First-principles data

Calculations on neutral hydrogen in an interstitial position (Hᵢ) in Ba₄Ni (space group Fdd2) (30-atom cell, Ni-rich) with r²SCAN yield an E_f of -0.7 eV.

Calculations on a neutral iridium self-interstitial (Irᵢ) in Ca₂IrPd₃Ga₄ (space group P4̄m2) (30-atom cell, from the pure elements) with HSE (remark: doubtful: it includes the strain energy of another functional's geometry) yield an E_f of 0.9 eV.

Calculations on a neutral silver-on-sodium antisite (Ag_Na) (site 1 of 2) in Na₂ScAgF₆ (space group R3) (30-atom cell, from the pure elements) with r²SCAN+D3(BJ)-ATM (remark: doubtful: it includes the strain energy of another functional's geometry) yield an E_f of 4.0 eV.

With GGA-PBEsol, we obtain for a neutral Co vacancy in a sheet of CoCl3 (32-atom cell, Cl-rich) (remark: doubtful) an E_f of 1.3 eV.

With HSE, we obtain for a neutral arsenic-on-gallium antisite (As_Ga) (site 4 of 8) in ordered GaAs₀.₈₇₅Sb₀.₁₂₅ (space group Pm) (32-atom cell, from the pure elements) (remark: doubtful: it includes the strain energy of another functional's geometry) an E_f of 2.4 eV.

Calculations on a neutral platinum-on-aluminum antisite (Pt_Al) in Ba₂CaPt₇Al₂ (space group R3̄m) (48-atom cell, from the pure elements) with PET-OMat-S (machine-learned potential) yield an E_f of 1.9 eV.

Calculations on a neutral titanium vacancy defect (Vac_Ti) in TiRuRhZn (space group P4mm) (32-atom cell, from the pure elements) with PET-MAD-S 1.6 (machine-learned potential) yield an E_f of 4.7 eV.

Calculations on a neutral ruthenium vacancy defect (Vac_Ru) (site 2 of 2) in Ti₅Ru₄Ga (space group P4/mmm) (40-atom cell, from the pure elements) with PET-OMAD-S (machine-learned potential) yield an E_f of 2.7 eV.

Calculations on a neutral cobalt-on-hafnium antisite (Co_Hf) in Hf₂Co₃Si₄ (space group P2₁/c) (36-atom cell, from the pure elements) with r²SCAN (remark: doubtful) yield an E_f of 2.9 eV.

Calculations on a neutral oxygen vacancy defect (Vac_O) (site 1 of 4) in LiGaAs₂O₇ (space group C2) (33-atom cell, from the pure elements) with r²SCAN yield an E_f of 2.8 eV.

Calculations on a neutral gallium vacancy defect (Vac_Ga) (next to 3 N) in Ga₃Al₅N₄P₄ (space group Pm) (32-atom cell, from the pure elements) with SevenNet-l3i5+D3(BJ) (machine-learned potential) (remark: doubtful: it relaxed to a cell whose proportions differ from the given one's by over 8%) yield an E_f of 2.4 eV.

With PET-MAD-S 1.6 (machine-learned potential), we obtain for a neutral La-on-Rh antisite (site 2 of 3) in La2Rh4AuAs3 (space group P-4m2) (30-atom cell, from the pure elements) an E_f of 1.2 eV.

Calculations on a neutral H interstitial in MgPt2Zn2Ga2 (space group R-3m) (28-atom cell, from the pure elements) with r²SCAN-L (remark: doubtful: it includes the strain energy of another functional's geometry) yield an E_f of 0.8 eV.

With GGA-PBEsol, we obtain for a neutral palladium-on-bismuth antisite (Pd_Bi) in Ca₂Pd₃Bi (space group R3̄m) (24-atom cell, from the pure elements) (remark: doubtful) an E_f of -0.3 eV.

With PET-MAD-S 1.6 (machine-learned potential), we obtain for a neutral niobium vacancy defect (Vac_Nb) (site 2 of 2) in Nb₄AlGeC₂ (space group P6̄m2) (32-atom cell, from the pure elements) an E_f of 3.8 eV.

Calculations on a neutral Pt vacancy in RhPt (space group I41/amd) (32-atom cell, Pt-rich) with r²SCAN+SOC (remark: doubtful: it includes the strain energy of another functional's geometry) yield an E_f of 1.4 eV.